[r²SCAN] Sc₂Ru₅AlSi₂ (P4/mbm, No. 127): 3p-projected electron count per Si site in the occupied bands = 2.6, occupied Si 3p band center relative to the Fermi level = -4.17 eV
[r²SCAN+rVV10] RbLiThTe₃ (Cmcm, No. 63): 4p-projected electron count per Rb site in the occupied bands = 6.0, centre of gravity of the occupied Rb 4p states with respect to the top of the valence band = -10.58 eV, 6d-projected electron count per Th site in the occupied bands = 2.4, 5f-projected electron count per Th site in the occupied bands = 0.6, centre of gravity of the occupied Th 5f states with respect to the top of the valence band = -0.66 eV, 5s-projected electron count per Te site in the occupied bands = 1.7
[r²SCAN] Ra₂YbSnO₆ (Fm3̄m, No. 225): 5p-projected electron count per Sn site in the occupied bands = 0.9, occupied Sn 5p band center relative to the Fermi level = -3.41 eV, 2p-projected electron count per O site in the occupied bands = 5.1, occupied O 2p band center relative to the Fermi level = -1.51 eV
[r²SCAN+rVV10] LaRhSb (I4₁md, No. 109): 5d-projected electron count per La site in the occupied bands = 2.0, occupied La 5d band center relative to the Fermi level = -2.36 eV, 4f-projected electron count per La site in the occupied bands = 0.2, occupied La 4f band center relative to the Fermi level = -1.47 eV, 4d-projected electron count per Rh site in the occupied bands = 8.5, occupied Rh 4d band center relative to the Fermi level = -2.09 eV